Simulation summary

formula & space group & case & theory & volume [Å³/atom] \\
\hline
MgZrO$_{3}$ & Cm & -2.4% (001) biaxial strain & DFT-r2SCAN & 12 \\